According to PBEsol, Zr substituting for Ti (Zr_Ti) in Ti-Mn-Cu-In compound TiMnCu₄In₂ (space group P4/mmm) (1-in-4 replacement) has a lattice constant a of 4.371 Å, a lattice constant c of 6.123 Å, a mean distance from the doped site to its 8 nearest neighbours of 2.731 Å and a change in volume per atom of 1.337 %.

According to r2SCAN, Cl substituting for Se (Cl_Se) in Zr₃Ti₃CoSe₂ (zirconium titanium cobalt selenide) (space group P6̄2m) (16.7% Cl substitution) has a lattice constant a of 7.149 Å, a lattice constant c of 3.491 Å, a mean distance from the doped site to its 9 nearest neighbours of 2.780 Å and a change in volume per atom of -0.627 %.